Simulation summary

m-phase HfO$_{2}$(001) on an amorphous SiO$_{2}$ layer, Si atom (bonded to 4 O at 1.58 to 1.70 Å; 1.8 Å from the defect's centre; 1.1 Å into the amorphous SiO2 from the interface) at an O vacancy (charge +2; 0.6 Å into the amorphous SiO2 from the interface) in a stack by PBEsol ΔSCF on HSE06 geometries (remark: atoms' shifts narrowly missed their lab check; one small model of the interface; atoms move off their sites; the frozen core made Si's shifts 12% too large in test molecules) => core-level shift (CLS) of Si 2p from its mean binding energy inside the pristine (defect-free) amorphous SiO$_{2}$ 0.72 eV, initial-state component of the Si 2p binding-energy shift, referenced to the average peak position inside the pristine a-SiO$_{2}$ 1.11 eV, final-state contribution to the Si 2p core-level shift relative to the mean line inside defect-free amorphous SiO$_{2}$ -0.39 eV
SiO$_{2}$ on (001)-oriented Si, Si atom (bonded to 3 O at 1.60 to 1.62 Å and 1 Br at 2.20 Å; bonded to the added Br; 3.2 Å into the amorphous SiO2 from the interface) at a Si dangling bond (backed by three O) with added Br (charge 0; 2.9 Å into the amorphous SiO2 from the interface) in a stack by PBEsol ΔSCF on HSE06 geometries (remark: atoms' shifts narrowly missed their lab check; one small model of the interface; the frozen core made Si's shifts 12% too large in test molecules; includes this model's interface dipole) => silicon 2p core-electron binding energy relative to its average inside the Si with the defect absent 3.76 eV, Si 2p binding energy shift due to initial-state effects, relative to the line averaged over the silicon interior before the defect is introduced 1.88 eV, screening contribution to the Si 2p binding-energy shift with respect to the average inside the silicon without the defect 1.88 eV
SiO$_{2}$-covered 4H-SiC(11$\bar{2}$0), Si atom (bonded to 2 O at 1.62 to 1.79 Å and 2 C at 1.82 to 1.83 Å; 1.7 Å from the defect's centre; 0.8 Å into the 4H-SiC from the interface) at a C vacancy (charge +2; 0.8 Å into the 4H-SiC from the interface) in a stack by PBEsol ΔSCF on HSE06 geometries (remark: atoms' shifts narrowly missed their lab check; one small model of the interface; atoms move off their sites; the frozen core made Si's shifts 12% too large in test molecules) => Si 2p BE shift (reference: mean peak position inside defect-free 4H-SiC) 2.44 eV, initial-state contribution to the Si 2p core-level shift relative to the mean line position inside defect-free 4H-SiC 1.97 eV, Si 2p final-state shift with respect to the mean line in the interior of pristine 4H-SiC 0.47 eV
pseudomorphic Si0.5Ge0.5 on Si(001), Si atom (bonded to 3 Si at 2.35 to 2.63 Å and 1 Ge at 2.40 Å; 2.1 Å from the defect's centre; 2.1 Å into the Si0.5Ge0.5 from the interface) at a Ge vacancy (charge -2; 3.5 Å into the Si0.5Ge0.5 from the interface) in a stack by HSE06 ΔSCF (remark: atoms' shifts narrowly missed their lab check; one small model of the interface; the frozen core made Si's shifts 12% too large in test molecules) => Si 2p core-level shift relative to the same atom in the defect-free structure -0.74 eV